DFT results

Task: estimate the HSE06@PBE result for Ca$_{2}$AsCl [P3m1].
Answer: computed widest band gap in the vicinity of the Fermi level 2.385 eV and computed ε(lowest unoccupied) − ε(highest occupied) 2.385 eV

Task: estimate the DFT (LDA) result for a cadmium-for-gallium substitution (CdGa) (site 3 of 5) in Ga$_{5}$InP$_{6}$ [P3m1] (substituted fraction x = 1/15).
Answer: computed widest band gap in the vicinity of the Fermi level 0.725 eV and computed ε(lowest unoccupied) − ε(highest occupied) 0.000 eV

Q: What does HSE06@PBE give for a fluorine-for-oxygen substitution (FO) in α-cristobalite GeO$_{2}$ (substituted fraction x = 1/16)?
A: The computed widest band gap in the vicinity of the Fermi level is 2.616 eV, the computed ε(lowest unoccupied) − ε(highest occupied) is 1.616 eV, the total spin moment per cell is 1 μB and the maximum local spin moment is 0.216 μB.
Experiment gives undoped GeO2 (rutile, P42/mnm) an optical gap of 5.35 eV (direct-allowed transition).

Task: estimate the PBE+U result for N substituting for O (site 2 of 4) in BaSrTi2O6 [Amm2] (16.7% N).
Answer: computed widest band gap in the vicinity of the Fermi level 1.319 eV and computed ε(lowest unoccupied) − ε(highest occupied) 0.000 eV
Experiment gives Ba0.5Sr0.5TiO3 (alloy, Pm-3m) an optical gap of 3.2 eV (film, spin-coated at 8000 rpm on Si, annealed at 850 C, Tauc plot from reflectance).

Task: estimate the LAK result for a phosphorus-for-germanium substitution (PGe) (site 1 of 3) in Si$_{6}$Ge$_{5}$C [Cm] (with 20% phosphorus).
Answer: computed widest band gap in the vicinity of the Fermi level 0.850 eV and computed ε(lowest unoccupied) − ε(highest occupied) 0.000 eV

Task: estimate the rSCAN result for a neutral oxygen vacancy defect (VO) (next to 2 Si and 1 Sn) in SnSi$_{3}$O$_{8}$ [Cmmm] (calculated in a cell of 24 atoms).
Answer: computed widest band gap in the vicinity of the Fermi level 3.298 eV and computed ε(lowest unoccupied) − ε(highest occupied) 3.298 eV

Task: estimate the rVV10 result for a neutral tin vacancy defect (VSn) in SnGe$_{3}$Se$_{3}$Te [Pm] (calculated in a cell of 32 atoms).
Answer: computed widest band gap in the vicinity of the Fermi level 0.383 eV and computed ε(lowest unoccupied) − ε(highest occupied) 0.000 eV

Task: estimate the DFT (PBEsol) result for a neutral oxygen vacancy defect (VO) (4-fold site) in TiZrHf$_{2}$O$_{8}$ [I$\bar{4}$2m] (calculated in a cell of 24 atoms).
Answer: computed widest band gap in the vicinity of the Fermi level 2.436 eV and computed ε(lowest unoccupied) − ε(highest occupied) 0.465 eV